We ran r2SCAN on Mg3Ga2Al (Ibam, No. 72) and found that its L* value is 89, its CIELAB a* is -1, its colour coordinate b* is -2 and its C* (CIELAB color) is 2. We ran r2SCAN on Y2Pt4ZnSi3 (P-4m2, No. 115) and found that its L* value is 73, its CIELAB a* is 5, its colour coordinate b* is 9 and its C* (CIELAB color) is 10. We ran r2SCAN on VCoNiRh (Pmmm, No. 47) and found that its L* value is 87, its CIELAB a* is -1, its colour coordinate b* is 0.00 and its C* (CIELAB color) is 1. When Ba2Pt3Ga5 (Ibam, No. 72) is calculated with r2SCAN, the L* value is 79, the CIELAB a* is 0.00, the colour coordinate b* is 8 and the C* (CIELAB color) is 8. When TbRu2Si2 (I4/mmm, No. 139) is calculated with r2SCAN, the L* value is 74, the CIELAB a* is -3, the colour coordinate b* is 8 and the C* (CIELAB color) is 9. When Ru2AlGe (Fm-3m, No. 225) is calculated with r2SCAN, the L* value is 66, the CIELAB a* is -4, the colour coordinate b* is -9 and the C* (CIELAB color) is 10. When Hf4InGe7 (I-4m2, No. 119) is calculated with r2SCAN, the L* value is 80, the CIELAB a* is 0.00, the colour coordinate b* is 1 and the C* (CIELAB color) is 1. We ran r2SCAN on YNiGe (Pnma, No. 62) and found that its L* value is 72, its CIELAB a* is 2, its colour coordinate b* is 3 and its C* (CIELAB color) is 4. We ran r2SCAN on Pd7Zn3 (C2/m) and found that its L* value is 83, its CIELAB a* is 0.00, its colour coordinate b* is 3 and its C* (CIELAB color) is 3. When La4SiBiSe2 (P2/m, No. 10) is calculated with r2SCAN+rVV10, the L* value is 62, the CIELAB a* is -1, the colour coordinate b* is -4 and the C* (CIELAB color) is 4. When Ta5Mo3 (C2/m, No. 12) is calculated with r2SCAN, the L* value is 79, the CIELAB a* is 1, the colour coordinate b* is 1 and the C* (CIELAB color) is 2. We ran r2SCAN+rVV10 on ordered YTe0.25Se0.75 (P63/mmc, No. 194) and found that its L* value is 79, its CIELAB a* is 6, its colour coordinate b* is 46 and its C* (CIELAB color) is 46. We ran r2SCAN on Nb6W2Mo (C2/m, No. 12) and found that its L* value is 81, its CIELAB a* is 2, its colour coordinate b* is 0.00 and its C* (CIELAB color) is 2. When ZrNb4Mn5 (P4/mmm, No. 123) is calculated with r2SCAN, the L* value is 80, the CIELAB a* is 1, the colour coordinate b* is -1 and the C* (CIELAB color) is 1. We ran r2SCAN on Bi2ScO6 (P321, No. 150) and found that its L* value is 52, its CIELAB a* is -1, its colour coordinate b* is 0.00 and its C* (CIELAB color) is 1. When YMgGa3 (I-4m2, No. 119) is calculated with r2SCAN, the L* value is 81, the CIELAB a* is -3, the colour coordinate b* is 6 and the C* (CIELAB color) is 6. When Hf4GePN2 (P-6m2, No. 187) is calculated with r2SCAN, the L* value is 80, the CIELAB a* is -1, the colour coordinate b* is 4 and the C* (CIELAB color) is 4. When Sr2AgAu4Ge3 (P-4m2) is calculated with r2SCAN, the L* value is 81, the CIELAB a* is -4, the colour coordinate b* is 1 and the C* (CIELAB color) is 4. When Au2GeTe (R-3m, No. 166) is calculated with r2SCAN, the L* value is 88, the CIELAB a* is 1, the colour coordinate b* is 3 and the C* (CIELAB color) is 4. When Ti3Ru4Sn (Pmmm, No. 47) is calculated with r2SCAN, the L* value is 81, the CIELAB a* is -1, the colour coordinate b* is 0.00 and the C* (CIELAB color) is 1. When Pd5Cu2Au5 (C2/m, No. 12) is calculated with r2SCAN, the L* value is 81, the CIELAB a* is 1, the colour coordinate b* is 5 and the C* (CIELAB color) is 5. When NbWMo (I4mm) is calculated with r2SCAN, the L* value is 80, the CIELAB a* is 3, the colour coordinate b* is -1 and the C* (CIELAB color) is 3. We ran r2SCAN on La2Al2Ge3 (C2/m, No. 12) and found that its L* value is 74, its CIELAB a* is 1, its colour coordinate b* is -2 and its C* (CIELAB color) is 2. When MgTiAg2 (Fm-3m, No. 225) is calculated with r2SCAN, the L* value is 78, the CIELAB a* is -1, the colour coordinate b* is 8 and the C* (CIELAB color) is 8.